Simulation summary

r²SCAN+rVV10//rev-vdW-DF2 gives the reaction SiF3CH3* → SiF2CH3* + F* on Mo(110) (remark: not checked against measurements) a surface reaction energy ΔE, each adsorbate in its own cell of -0.80 eV.
PW6B95-D3(BJ)//ωB97X-D3(BJ) gives an intermediate of the gas-phase reaction MoCl5 + Si(NH2)3 → MoCl4 + SiCl(NH2)3 (triplet, with both the old and the new bonds, off the path; second reactant: a molecular model of a K centre, which is a threefold Si with an unpaired electron; surface modeled: silicon nitride) (remark: not checked against measurements) a ΔH(298 K) relative to separated reactants of -290.5 kJ/mol.
collision-limit rate theory on PBE0-D3(BJ)//ωB97X-D3(BJ) predicts that the gas-phase ligand exchange Al(CH3CH(CH3)O)(CH3)2 + Zn(C2H5)2 → Al(C2H5)(CH3)2 + Zn(CH3CH(CH3)O)(C2H5) (remark: not checked against measurements; no saddle was found, and the real rate may be far lower) has a base-10 logarithm of an upper limit to the limiting high-pressure rate constant k∞ in cm³ molecule⁻¹ s⁻¹ at 100 °C of -19.8, a base-10 logarithm of an upper limit to the limiting high-pressure rate constant k∞ in cm³ molecule⁻¹ s⁻¹ at 200 °C of -17.5, a base-10 logarithm of an upper limit to the limiting high-pressure rate constant k∞ in cm³ molecule⁻¹ s⁻¹ at 300 °C of -16.1 and a base-10 logarithm of an upper limit to the limiting high-pressure rate constant k∞ in cm³ molecule⁻¹ s⁻¹ at 400 °C of -15.0.
r²SCAN-D4//ωB97X-D3(BJ) gives the gas-phase dissociation AsBr → As + Br (remark: not checked against measurements) a bond dissociation energy D_0 of 2.81 eV.